When the ligand transfer F* + GeCl4 → Cl* + GeFCl3, which hands Cl to a top In atom (originally bonded to 6 F) on InF3 (01-12) (A = 1.17 nm² per surface cell) is calculated with r²SCAN+rVV10, the d(Cl–In) of the new bond in the product is 2.55 Å.
We ran rev-vdW-DF2 on the reaction Al(C2H5)2(Cp)* → Al(C2H5)2* + (Cp)* on Al-terminated Al3Ta(110) (remark: this method missed its lab check) and found that its forward barrier E_a,fwd, referenced to the adsorbed reactant is 0.17 eV and its E_a,app (from the gas-phase reactant) is -0.72 eV.
When interstitial Ru in monoclinic HfO2 (P21/c) is calculated with DD-RSH-CAM (remark: a lower state may be missing; less sure for a partly filled d or f shell; this method missed its lab check), the transition level ε(+1/0) measured from the VBM is 4.71 eV, the transition level ε(+1/0) measured down from the CBM is 2.07 eV, the transition level ε(0/-2) measured from the VBM is 5.78 eV and the transition level ε(0/-2) measured down from the CBM is 1.00 eV.
When *MoOCl → *MoCl + *O over Mo(110) is calculated with optB88-vdW//rev-vdW-DF2 (remark: this method puts whole depositions too far uphill), the reaction energy with each species adsorbed separately is -0.03 eV.
When diffusion of the Ir vacancy along the metastable form of the coincidence interface of IrAl(110) with O-terminated α-quartz SiO2(0001) (lattices matched 10:6 by surface cells, in-plane rotation 0°, SiO2 lattice strained to fit by 1.4% and -0.6%) is calculated with r²SCAN (remark: this method missed its lab check; an idealized interface; the clean interface may be only metastable), the defect segregation energy with respect to bulk IrAl (negative = bound) is -0.99 eV.
We ran r²SCAN+rVV10 on calcium-doped tetragonal HfO2 (space group P42/nmc) with Ca on 6.25% of its cation sites and compensating vacancies on 3.12% of its O sites (fully relaxed, single Hf30Ca2O62 SQS) (remark: the tetragonal cell is distorted, and is tetragonal only on average) and found that its volume/cation is 33.22 Å3.
We ran ωB97M-V//ωB97X-D3(BJ) on gaseous HfCl2(OSiMe3) (name: dichloro(trimethylsiloxo)hafnium) (remark: not checked against measurements) and found that its adiabatic electron affinity EA_ad is 1.07 eV.
When a freestanding (100) thin film (t = 2.99 nm) of Nb (Im-3m, no. 229) (18-layer slab at 300 K, current in the [001] direction, from site projections within atomic spheres) is calculated with r²SCAN, the fraction of the ballistic conductance carried by layer 7 from the top is 6.7 %, the fraction of the ballistic conductance carried by layer 8 from the top is 6.3 % and the fraction of the ballistic conductance carried by layer 9 from the top is 6.5 %.
We ran RPBE on r²SCAN+rVV10 geometries on one Ir atom on free-standing pristine monolayer 1T-PtS2 (remark: the same calculation in r2SCAN+rVV10 missed its lab check) and found that its binding energy at the most stable site, relative to the free atom (positive = bound) is 3.90 eV and its energy at the penetration transition state, referenced to the free atom is -0.80 eV.
When 1/2[1-10](110) slip in C (Fd-3m, no. 227) is calculated with r²SCAN, the Burgers vector magnitude of the slip is 2.517 Å.
When an O atom (bonded to 1 Ga and 2 Zn; 2.85 Å from the defect) at an O vacancy holding one H (charge -1; as H on metal; the missing O was bonded to 1 Ga and 2 Zn; nearest metals Ga at 1.5 Å, Zn at 1.7 Å, Zn at 1.8 Å, Zn at 2.7 Å and Ga at 3.3 Å) in In-Ga-Zn oxide (amorphous, 1:3:6 metal atomic ratio) is calculated with HSE06 on r²SCAN geometries (remark: such values missed their lab check; a learned potential made the glass; metals trap two of the electrons, and in HSE06 such forms are almost never as stable as charge +1), the ¹⁷O C_Q is 4.39 MHz.
When the reaction Ga(HCOO)* + HCOOH(g) → Ga(HCOO)2* + H* (on O) at a top Ga atom (originally bonded to 3 O) on bare β-Ga2O3(010) (1.37 nm² cell) is calculated with HSE06-D3(BJ)//r²SCAN+rVV10 (remark: not checked against measurements; a state may be metastable; the surface is metastable, as it has a lower form), the ΔE_uptake of the ligand is -2.71 eV.
We ran r²SCAN with semicore states on an O atom (bonded to 1 In and 2 Ga at 1.88 to 2.17 Å) in amorphous phase of InGaZnO4 (270 K/ps quench) (pristine structure from quench run 5) (remark: such values missed their lab check; a learned potential made the glass) and found that its ¹⁷O C_Q is 4.78 MHz.
We ran r²SCAN ΔSCF on r²SCAN+rVV10 geometries on a surface Si atom (bonded to 3 Co and 3 Si, and to F of the adsorbate; 0.1 Å below the adsorbate-free surface's top heavy atom) beside adsorbed atomic F on bare CoSi2(111) slab whose topmost trilayer is Si–Co–Si (adsorbate coverage of 0.91 per nm²) (remark: its lab check passed, but had no case like this) and found that its Si 2p3/2 binding energy (referenced to the Fermi level, calibrated to one measured line) is 99.74 eV, its E_B(Si 2p3/2) − E_B(substrate Si 2p3/2) is 0.35 eV, its ΔBE_initial(Si 2p3/2) vs. substrate peak is 0.22 eV and its Si 2p3/2 final-state shift vs. the substrate line is 0.13 eV.
When the gas-phase reaction AlH2(OEt) → AlH + EtOH is calculated with r²SCAN-D4//PBE0-D3(BJ) (remark: not checked against measurements), the ΔH(298 K) of reaction is 274.9 kJ mol⁻¹.
When Si–Si scission by aqueous N(CH3)4⁺/OH⁻ in Si(OH)3-SiH3 (Si cluster model) (microsolvated by 3 additional H2O, c(preassociated etchant) = 1 mol/L, associative path) is calculated with LC-ωPBE-D3(BJ)/SMD//B3LYP-D4 (remark: this method missed its lab check), the maximum Gibbs energy rise from the reactants or any minimum to a later transition state at 25 °C is 53.0 kJ mol⁻¹ and the per-bond log10 TST rate (rate in s⁻¹) for 1 M preassociated etchant at T = 25 °C is 3.5.
When the transition state of the gas-phase oxidative addition Rh(C2H4)(acac) + SiH2Cl2 → Rh(SiH2Cl)(C2H4)(acac)Cl (singlet path; acac: acetylacetonate) is calculated with ωB97X-D3(BJ), the breaking silicon–chlorine bond distance is 2.14 Å, the Si–Cl Mayer BO (bond being broken) is 0.88, the r(Rh–Si) for the bond being formed is 2.56 Å, the Mayer bond order of the forming Rh-Si bond is 0.47, the r(Rh–Cl) for the bond being formed is 2.37 Å and the Mayer bond order of the forming Rh-Cl bond is 0.52.
When a substrate-free ZrO2 film 6 cation layers thick, cut parallel to the (110) plane of the tetragonal P42/nmc crystal (orientation given for a 3.6 × 3.6 × 5.2 Å bulk cell, each surface carrying 3 adsorbed H2O per 26 Å²) is calculated with r²SCAN+rVV10 (remark: not checked against measurements), the effective coordination number (ECN) in cation layer 1 from the surface, top and bottom averaged is 7.7, the effective coordination number (ECN) in cation layer 2 from the surface, top and bottom averaged is 6.3 and the effective coordination number (ECN) in cation layer 3 from the surface, top and bottom averaged is 6.8.
We ran r²SCAN+rVV10 on the reaction Si* + F* + iPrOH(g) → Si(OiPr)* + HF(g) at a top Si atom (originally bonded to 3 O and 1 F) on α-cristobalite SiO2(101) with an F coverage of 4.9 nm⁻² (A = 1.63 nm² per surface cell) (remark: not checked against measurements) and found that its ΔE_uptake of the ligand is 0.19 eV.
When [Fe(C2H3O2)2(H2O)4]⁺(aq) (octahedral, sextet, ligand bound by 2 carboxyl O; ligand, in any protonation state: acetate) is calculated with B3LYP-D4/C-PCM with no outer waters, the bond length r(O-H) at the H bearing the most positive charge is 0.973 Å, the zero-point energy is 525.7 kJ mol⁻¹ and the coordination number of the Fe center is 6.
When the recoil ejection of H from the surface of (10-10)-oriented beta-Si3N4 with 4.5 NH2 plus 4.5 NH per nm² of surface (topmost H, bonded to 1 surface N atom, initial velocity along the outward normal, 1.32 nm² supercell, T = 0 K) is calculated with r²SCAN molecular dynamics (remark: not checked against measurements), the estimated final outward KE of ejected H following a recoil of 5.526 eV is 0.23 eV and the estimated final outward KE of ejected H following a recoil of 7.019 eV is 1.85 eV.
When the gas-phase dissociative electron attachment e⁻ + Cu(NMe2)2 → Cu(NMe2) + NMe2⁻ is calculated with PBE0-D3(BJ)//ωB97X-D3(BJ) (remark: not checked against measurements), the thermochemical onset at 0 K is 2.26 eV.
When In-doped wurtzite GaN with In on 8.33% of cation sites ((0001) film, 0% biaxial strain, one Ga44In4N48 SQS, single-domain) is calculated with LDA (remark: not checked against measurements), the elastic constant C11 is 350 GPa, the elastic constant C12 is 136 GPa, the elastic constant C13 is 101 GPa, the elastic constant C33 is 388 GPa and the elastic constant C44 is 91 GPa.
We ran PBEsol on r²SCAN+rVV10 geometries on rutile TiO2 with 1 Pb for Ti and 1 O vacancy in 12 formula units (lowest arrangement found, stress-free, space group Pm, the ideal rutile cell's axes a ≤ b) (remark: not checked against measurements; the rutile cell is partly reconstructed; the rutile cell can't hold a distortion that may lower it) and found that its average Born effective charge of Ti along the a axis is 5.70 e, its average Born effective charge of Ti along the b axis is 5.70 e, its average c-axis Born charge of titanium is 6.86 e, its average Born effective charge of Pb along the a axis is 3.93 e, its average Born effective charge of Pb along the b axis is 3.93 e and its average c-axis Born charge of lead is 3.11 e.
We ran HSE06 on an N vacancy with added H near the interface of pseudomorphic Al0.25Ga0.75N on GaN(0001) (1.6 Å inside GaN from interface 1, Al0.25Ga0.75N/GaN on the (0001) Ga face) (remark: one site in one model; not checked against measurements) and found that its binding energy (positive if bound) relative to interstitial H 5.3 Å into the GaN (Fermi level at the CBM of GaN) is 1.73 eV.
We ran RPBE//rev-vdW-DF2 on the reaction Ru(PhEt)(chd)* → Ru(PhEt)* + chd* on Ru(0001) precovered with 5.0 O per nm² (1.59 nm² cell, PhEt: ethylbenzene, chd: 1,3-cyclohexadiene) (remark: DFT didn't follow the whole path; the reactant is unbound in this method, so this means little) and found that its forward barrier E_a,fwd, referenced to the adsorbed reactant is 4.35 eV.
When interstitial O in a stack of orthorhombic Hf0.5Zr0.5O2 between TiN(111) electrodes with 5.6 more O per nm² (2.6 Å inside the electrode from interface 1, 6.3×10¹³ per cm²) is calculated with LAK (remark: one site in one model), the atoms-in-molecules (AIM) net charge on the oxygen atom is -1.21 e.
We ran r²SCAN+rVV10 on Al,Ga-codoped polar orthorhombic (Pca2_1) Hf0.5Zr0.5O2 with Al on 3.12% and Ga on 3.12% of the cation sites and compensating vacancies on 1.56% of the O sites (stress-free, one Hf15Zr15AlGaO63 SQS, most favourable unconstrained ferroelectric reversal path identified in a cell of 32 f.u.) and found that its volume per cation at the transition state is 33.42 Å3 and its calculated bandgap energy (at the transition state) is 4.03 eV.
When the reaction Hf(NEtMe)4 → Hf(NEtMe)3* + NEtMe* (Hf(NEtMe)4 = tetrakis(ethylmethylamido)hafnium) on amorphous Ta2O5 with 4.7 OH per nm² (1.27 nm² cell) is calculated with HSE06-D3(BJ)//r²SCAN+rVV10 (remark: r2SCAN+rVV10 missed its lab check on barriers; one patch of a glass that a learned potential made; other bonds change too; the slab has a lower form), the E_TS − E(separated reactants) is -1.51 eV.
When Si–O bond cleavage in SiF3-OSi(OH)3 (SiO2 cluster model) by two HF molecules in aqueous solution (microsolvated by 3 additional H2O, c(preassociated etchant) = 1 mol/L, associative path) is calculated with r²SCAN-D4/SMD//B3LYP-D4 (remark: this method missed its lab check), the free energy of adduct intermediate IM3 with respect to the isolated reactants at 25 °C is -15.6 kJ mol⁻¹, the fourth transition-state free energy with respect to infinitely separated reactants (silicon–oxygen bond cleavage, 25 °C) is -4.9 kJ mol⁻¹ and the Gibbs free energy of the product complex relative to the separated reactants at 25 °C is -18.4 kJ mol⁻¹.
When C at an interstitial site (C_i) in In3AlAs4 (P-43m, no. 215) (chemically ordered alloy, elemental reservoirs (Δμ_i = 0 for all species)) is calculated with r²SCAN+rVV10 with HSE06 band edges (remark: a lower state may be missing; not checked against measurements), the ΔH_f (E_F = E_VBM + E_g/2) is 4.41 eV and the most stable charge state with the Fermi level at midgap is 1 e.
When Mg2Ir5ZnB2 (P4/mbm, no. 127) is calculated with r²SCAN, the a-axis length is 9.389 Å and the lattice parameter c is 2.921 Å.